Computed values

| crystal | space group | system | expt. | functional | remark | result |
|---|---|---|---|---|---|---|
| Pd4Ni | C2/m | - | - | WC | - | calculated bandgap 0.00 eV |
| SnGe | R-3m | +1% biaxial strain in the (0001) plane | - | HSE06 | - | density of electronic states g(E) within roughly 0.2 eV on either side of the Fermi level 0.091 states/eV per atom |
| Li₂Rb₃I₅ | Immm | - | - | r2SCAN+D3(BJ)-ATM | - | hole eff. mass (directional harmonic avg.) 0.941 mₑ |
| MgPb₂SSe₂ | Imm2 | -0.75% axial strain in the [100] direction | - | PBEsol | without LO-TO splitting | top zone-centre optical mode 222 cm^-1 |
| PtRhIrTi | Pmmm | - | - | PBEsol+DMFT | - | maximum long-time d-shell magnetic moment in the paramagnetic phase 0.050 μ_B; highest instantaneous on-site magnetic moment of the d electrons 1.563 μ_B; ratio of the quasiparticle effective mass to the band mass 1.066 |
| Ag2ThAu2Se4 | C2/m | - | - | MGGAC | - | density of electronic states g(E) within roughly 0.2 eV on either side of the Fermi level 0.046 states/eV per atom |
| RbLuTe2 | P63/mmc | - | - | LDA | - | average volume per atom 33.2 Å³/atom |
| CoRu₂Hf₃ | P4/mmm | - | - | r2SCAN | - | lowest optical phonon frequency at Γ (imaginary shown as negative) 69.85 cm^-1 |
| La₃Na₃S₃Te₂Se | Cm | - | - | r2SCAN+SOC | - | average volume per atom 29.0 Å³/atom |
| Co₂RuNb | P4/mmm | under +1.5% shear between [001] and [110] | - | PET-MAD-S 1.6 (machine-learned potential) | - | lowest optical phonon frequency at Γ (imaginary shown as negative) 147.1 cm^-1 |
| AlVHf | P4/nmm | - | - | r2SCAN-L | doubtful: it includes the strain energy of another functional's geometry | enthalpy of formation -0.22 eV atom⁻¹ |
| InLaSe₂ | Pmn2₁ | - | - | PBEsol | - | average volume per atom 25.8 Å³/atom |
| BiHgRb₂ | Cmcm | - | - | MACE-MPA-0 (machine-learned potential) | doubtful: it relaxed to a cell whose proportions differ from the given one's by over 8% | average volume per atom 44.4 Å³/atom |
| AlGa₄InSb₆ | P3m1 | - | - | r2SCAN+D3(BJ)+SOC | - | average volume per atom 29.5 Å³/atom |
| Cd₅MgS₆ | Cm | -3.6% equibiaxial strain in (010) | - | r2SCAN+rVV10 | - | average volume per atom 23.8 Å³/atom |
| AsFCl2 | Cm | - | - | r2SCAN+D3(BJ) | doubtful: it relaxed to a cell whose proportions differ from the given one's by over 8% | hole eff. mass (directional harmonic avg.) 1.561 mₑ; Voigt–Reuss–Hill shear modulus 3.99 GPa; aggregate Young's modulus Y (VRH) 10.38 GPa; Hill-averaged Poisson ratio 0.300 |
| HgMgO₂ | R3̄m | +1.2% axial strain in the [0001] direction | - | rev-vdW-DF2 | - | average volume per atom 13.6 Å³/atom |
| chalcopyrite AlCuSe₂ | - | +1% equibiaxial strain in (100) | - | PBEsol | - | lowest optical phonon frequency at Γ (imaginary shown as negative) 62.15 cm^-1 |
| glaserite-type Mo₂NaCs₃O₈ | - | - | - | MGGAC | - | calculated bandgap 5.35 eV |
| ThTeF₂ | Pmmn | - | - | HSE06 | - | maximum first-shell bond length around tellurium 3.703 Å |
| Cu₂RhMg | P4/mmm | - | - | LDA | - | average volume per atom 12.7 Å³/atom |
| Pd₃CaB | P4mm | under +3% shear between [001] and [110] | - | PBEsol | without LO-TO splitting | top zone-centre optical mode 530 cm^-1 |
| Mn2AlSi | I4mm | - | - | PBEsol | - | incompressibility 182 GPa |
| Cu₄Si | I4̄2m | - | - | PBEsol | - | average volume per atom 12.9 Å³/atom |
| La2Ru2Zn | Immm | - | - | HSE06 | - | density of electronic states g(E) within roughly 0.2 eV on either side of the Fermi level 0.321 states/eV per atom |
| Au3AlRh2S6 | C2/m | - | - | PET-OMAD-S (machine-learned potential) | - | aggregate shear-wave velocity VS 2.044 km s⁻¹; θD^el 258.7 K |
| CuIr₂Mo | I4/mmm | - | - | PBEsol | - | lowest optical phonon frequency at Γ (imaginary shown as negative) 141.9 cm^-1; basal-plane resistivity due to electron-phonon scattering at 300 K 14.49 micro-ohm cm; c-axis resistivity due to electron-phonon scattering at 300 K 11.26 micro-ohm cm; λe-ph 0.347; electronic MFP λe (T = 300 K) 7.434 nm |
| In₂PAs | C2/m | - | - | HISS+SOC | - | density of electronic states g(E) within roughly 0.4 eV on either side of the Fermi level 0.378 states/eV per atom |
| ZrVNbN3 | P3m1 | - | - | PBEsol | - | incompressibility 306 GPa |
| OsP₄ | C222₁ | - | OsP4 (r, CdP4 type, P21/c): band gap 0.4 eV (powder, 300 to 500 K, thermal gap, twice the resistivity activation energy, resistivity vs temperature) | r2SCAN | - | calculated bandgap 0.86 eV |
| Ga₂Cr₅Zr | P4̄m2 | - | - | MACE-MPA-0 (machine-learned potential) | - | average volume per atom 13.7 Å³/atom |
| ZnCd₂MgSTe₃ | Amm2 | - | - | r2SCAN | - | hole eff. mass (directional harmonic avg.) 0.277 mₑ |